Simulation summary

Experiment gives Si0.5Ge0.5 (alloy, amorphous) an optical gap of 1.45 eV (film, hydrogenated a-Si,Ge:H, about 50 at.% Ge, glow discharge, Tauc plot).
Q: What does GW (G0W0@r2SCAN) give for GeSi (space group No. 151) (start: r²SCAN)?
A: The calculated band gap Eg is 1.97 eV.

Task: estimate the r2SCAN result for SrGa2TiN4 (space group No. 152).
Answer: calculated band gap Eg 2.57 eV

Q: What does HSE06 give for BaW6O12 (space group R-3)?
A: The calculated band gap Eg is 2.85 eV.

Task: estimate the r2SCAN+rVV10 result for Nb3Sb2Te5 (space group No. 217) (non-spin-polarized).
Answer: calculated band gap Eg 1.05 eV

Q: What does HSE06 give for LiMoRuIn (space group No. 216)?
A: The calculated band gap Eg is 0.00 eV.

Task: estimate the r2SCAN result for MgNb2Si2 (space group P4/mbm).
Answer: calculated band gap Eg 0.00 eV

Task: estimate the HSE06 result for LaLuTi2O5S2 (space group No. 107).
Answer: calculated band gap Eg 1.85 eV

Task: estimate the DD-RSH-CAM with spin-orbit coupling result for NaC5AsO (space group No. 160).
Answer: calculated band gap Eg 1.59 eV

Q: What does DD-RSH-CAM with spin-orbit coupling give for Tl2AgAl3Si3O12 (space group No. 173)?
A: The calculated band gap Eg is 6.36 eV.

Q: What does r2SCAN give for Mg6B11N2 (space group No. 166)?
A: The calculated band gap Eg is 0.00 eV.

Q: What does r2SCAN give for ZnGa2ZrN4 (space group No. 121)?
A: The calculated band gap Eg is 2.63 eV.

Task: estimate the r2SCAN result for cubic perovskite NdAlO3 (space group No. 221) (remark: 4f levels left out).
Answer: calculated band gap Eg 3.40 eV

Q: What does HSE06 give for Ca6NbO8 (space group Cmmm)?
A: The calculated band gap Eg is 1.31 eV.

Q: What does r2SCAN+rVV10 give for InSb3S6 (space group C2/m)?
A: The calculated band gap Eg is 0.71 eV.

Experiment gives MoSe2 (P63/mmc) a band gap of 1.09 eV.
Q: What does HSE06 give for 2H-MoSe2 (space group No. 194)?
A: The calculated band gap Eg is 1.43 eV.

Q: What does HSE06 give for TiGeO4 (space group No. 47)?
A: The calculated band gap Eg is 3.11 eV.

Task: estimate the HSE06 result for CdGe7P2 (space group No. 119).
Answer: calculated band gap Eg 0.00 eV

Q: What does HSE06 give for orthorhombic CsPbCl3 (space group No. 62)?
A: The calculated band gap Eg is 3.13 eV.

Task: estimate the r2SCAN result for KHg2F6 (space group No. 155).
Answer: calculated band gap Eg 0.00 eV

Task: estimate the HSE06 result for TlPuO4 (space group P21/c).
Answer: calculated band gap Eg 2.71 eV

Task: estimate the DD-r2SCANH with spin-orbit coupling result for Ba3Y2O6 (space group I4/mmm).
Answer: calculated band gap Eg 4.97 eV

Task: estimate the HSE06 result for wurtzite-stannite Cu2ZnSnS4.
Answer: calculated band gap Eg 1.34 eV

Task: estimate the HSE06 result for Ca3Mg2Cu2As4 (space group P-3m1).
Answer: calculated band gap Eg 0.93 eV

Q: What does PBE0 give for LuCdF5 (space group R-3)?
A: The calculated band gap Eg is 7.21 eV.